DFT results

DFT (PBE) run on ordered Ge0.75Sn0.25 (space group P-6m2) (remark: doubtful: it includes the strain energy of another functional's geometry) finished: energy of formation = 0.3 eV per atom
DFT (PBEsol) run on FeRu (space group Pm-3m) finished: volume = 12 Å³ per atom
DFT (PBEsol) run on LuO8ScTa2 (space group P2), -1.5% biaxial strain in the (001) plane finished: volume = 12 Å³ per atom
revTPSS run on Si3TiV4 (space group I4/mcm) finished: volume = 13 Å³ per atom
DFT (r2SCAN) run on B2 W0.5Mo0.5 finished: volume = 16 Å³ per atom
DFT (PBE) run on BaHf2O6Sr (space group P4/mmm), +0.8% biaxial strain in the (110) plane finished: mean electron mass = 0.46 electron masses
rSCAN run on ordered Sn0.25Si0.25Ge0.5 (space group P3m1), P3m1 order with 33% unlike pairs (remark: doubtful: it includes the strain energy of another functional's geometry) finished: energy of formation = 0.1 eV per atom
DFT (PBE) run on Ge2SbScTe5 (space group P3m1), at 2 GPa finished: calculated smallest direct gap = 0.293 eV
DFT (LDA) run on Cd6Se5Te (space group Cm), +0.8% biaxial strain in the (100) plane (remark: doubtful: the gap is so narrow that the bands may be inverted) finished: hole mass (harmonic mean over directions) = 0.119 m_e
MACE-MPA-0+D3(BJ) (machine-learned potential) run on ordered GaTe0.5Se0.5 (space group P-3m1), -0.75% uniaxial strain along [1-100] finished: lowest optical phonon at the zone centre (negative if imaginary) = 22.39 cm⁻¹
DFT (PBE) run on Al2CaO6Pb (space group P4/mmm) finished: volume = 11 Å³ per atom
DFT (PBE) run on Al4F3N3 (space group C2) finished: volume = 10 Å³ per atom
DFT (PBEsol) run on ordered W0.75Mo0.25Te2, two-dimensional crystal finished: electron affinity = 3.6 eV
DFT (PBEsol) run on MnFe2CoNi8 (space group C2/m), +2% uniaxial strain along [100], other dimensions held finished: net moment = 1.3 μB per atom
HSE06@PBE run on indium monoselenide, two-dimensional crystal, -1.5% biaxial strain in its plane finished: ionization potential = 6.5 eV
DFT (PBE) run on CoFe2MnNi2 (space group P2/m), -0.8% uniaxial strain along [010] finished: density of states within about 0.2 eV of the Fermi level = 0.707 states/eV per atom, spin polarisation near the Fermi level = -43.74 %, largest spin moment on one atom = 3.206 μB, energy relative to the unstrained cell = 0.338 meV/atom, uniaxial stress, positive in tension = -1.042 GPa